At the r2SCAN level, HfPd4Pt4 (I4/mmm) shows a single-crystal elastic constant C11 of 338 GPa, a single-crystal elastic constant C12 of 128 GPa, a single-crystal elastic constant C13 of 187 GPa, a single-crystal elastic constant C33 of 279 GPa, a single-crystal elastic constant C44 of 92.9 GPa and a single-crystal elastic constant C66 of 39.6 GPa.
At the r²SCAN+U+rVV10 level, F5Mn (P21) shows a single-crystal elastic constant C46 of 0.5 GPa.
At the r²SCAN+rVV10 level, As2GeTe3Y6 (C2/m) shows a single-crystal elastic constant C11 of 134 GPa, a single-crystal elastic constant C12 of 35.5 GPa, a single-crystal elastic constant C13 of 49.5 GPa, a single-crystal elastic constant C22 of 134 GPa, a single-crystal elastic constant C23 of 49.7 GPa and a single-crystal elastic constant C33 of 115 GPa.
According to r2SCAN, O8P2SrZr (P-1) has a single-crystal elastic constant C11 of 183 GPa, a single-crystal elastic constant C12 of 66.0 GPa, a single-crystal elastic constant C13 of 39.6 GPa, a single-crystal elastic constant C22 of 128 GPa, a single-crystal elastic constant C23 of 31.2 GPa and a single-crystal elastic constant C33 of 110 GPa.
According to r²SCAN+U, Bi4Fe3MnO12 (P1) has a single-crystal elastic constant C45 of -1.4 GPa, a single-crystal elastic constant C46 of 0.7 GPa and a single-crystal elastic constant C56 of 16.2 GPa.
At the r²SCAN+rVV10 level, Y6As2TeSe3 (C2/m) shows a single-crystal elastic constant C11 of 178 GPa, a single-crystal elastic constant C12 of 27.1 GPa, a single-crystal elastic constant C13 of 31.6 GPa, a single-crystal elastic constant C22 of 141 GPa, a single-crystal elastic constant C23 of 72.0 GPa and a single-crystal elastic constant C33 of 133 GPa.
According to r2SCAN, AgMg11Y (C2/m) has a single-crystal elastic constant C11 of 89.3 GPa, a single-crystal elastic constant C12 of 20.7 GPa, a single-crystal elastic constant C13 of 22.0 GPa, a single-crystal elastic constant C22 of 83.5 GPa, a single-crystal elastic constant C23 of 31.2 GPa and a single-crystal elastic constant C33 of 82.7 GPa.
At the r2SCAN level, Ag2CaF6Sr (P21/c) shows a single-crystal elastic constant C11 of 74.7 GPa, a single-crystal elastic constant C12 of 63.7 GPa, a single-crystal elastic constant C13 of 40.2 GPa, a single-crystal elastic constant C22 of 109 GPa, a single-crystal elastic constant C23 of 46.1 GPa and a single-crystal elastic constant C33 of 83.4 GPa.
At the r2SCAN level, La3YAu4 (P4/mmm) shows a single-crystal elastic constant C11 of 102 GPa, a single-crystal elastic constant C12 of 60.3 GPa, a single-crystal elastic constant C13 of 63.5 GPa, a single-crystal elastic constant C33 of 113 GPa, a single-crystal elastic constant C44 of 20.2 GPa and a single-crystal elastic constant C66 of 26.0 GPa.
At the r2SCAN level, CuRu4V3 (R-3m) shows a single-crystal elastic constant C11 of 422 GPa, a single-crystal elastic constant C12 of 205 GPa, a single-crystal elastic constant C13 of 178 GPa, a single-crystal elastic constant C33 of 427 GPa, a single-crystal elastic constant C44 of 102 GPa and a single-crystal elastic constant C14 of -20.2 GPa.
According to r2SCAN, C6F6Na4O12Sn4 (P-1) has a single-crystal elastic constant C24 of 2.0 GPa, a single-crystal elastic constant C25 of 2.2 GPa, a single-crystal elastic constant C26 of 0.8 GPa, a single-crystal elastic constant C34 of 2.9 GPa, a single-crystal elastic constant C35 of 6.0 GPa and a single-crystal elastic constant C36 of 1.6 GPa.
At the r2SCAN level, HfVSi (I4/mmm) shows a single-crystal elastic constant C11 of 196 GPa, a single-crystal elastic constant C12 of 168 GPa, a single-crystal elastic constant C13 of 76.1 GPa, a single-crystal elastic constant C33 of 320 GPa, a single-crystal elastic constant C44 of 114 GPa and a single-crystal elastic constant C66 of 169 GPa.